DFT results

When the (0001) surface plane of Ba1 Pd3 Sn2 [P6mm] (terminated by half a plane of Sn, with Ba beneath) is calculated with r2SCAN, the work function φ is 3.21 eV.
When the (110) surface of La5Sn3 [I4/mcm] (ending in La2Sn2 over 2 La) is calculated with r2SCAN, the work function φ is 3.25 eV.
We ran r2SCAN on the (100) surface of Fe5Si3 [Im-3m] (ending in half a plane of Fe over FeSi3) and found that its work function φ is 4.08 eV.
When the (010) surface plane of Ag1 La1 Mg11 [C2/m] (terminated by 2 Mg, with 2 Mg and 2 Mg beneath) is calculated with r2SCAN, the work function φ is 3.87 eV.
We ran r2SCAN on the (10-11) surface of Ta14AuS2 [R-3] (ending in Ta over Ta and S) and found that its work function φ is 4.18 eV.
We ran r2SCAN on the (10-10) surface plane of ordered Ba0.5Sr0.5Ni2Ge [P-6m2] (terminated by half a plane of Ge, with SrNi2 beneath) and found that its work function φ is 3.91 eV.
We ran r2SCAN on the (100) surface plane of Fe3 N1 W3 [Fd-3m] (Fe2N2-terminated, with 2 Fe beneath) and found that its work function φ is 4.23 eV.
When the (001) surface plane of B10 La2 O19 Y1 [C2] (O-terminated, with O and LaBO2 beneath) is calculated with r2SCAN, the work function φ is 4.62 eV.
We ran r2SCAN+rVV10 on the (100) surface plane of Bi4 Sc5 Te1 [I4/m] (ScBi-terminated, with ScBi, ScBi and ScBi beneath) and found that its work function φ is 3.99 eV.
When the (010) surface plane of Co5 Ga3 [Cmmm] (Co3Ga-terminated, with Co2Ga2 beneath) is calculated with r2SCAN, the work function φ is 4.83 eV.
We ran r2SCAN on the (001) surface plane of Co5 Ga1 Mn4 [P4/mmm] (Co-terminated, with Mn, Co, Mn, Co, Mn, Co and Mn beneath) and found that its work function φ is 3.97 eV.
We ran r2SCAN on the (212) surface plane of Li6 Nb2 O7 [P-1] (Li-terminated, with LiNbO beneath) and found that its work function φ is 2.12 eV.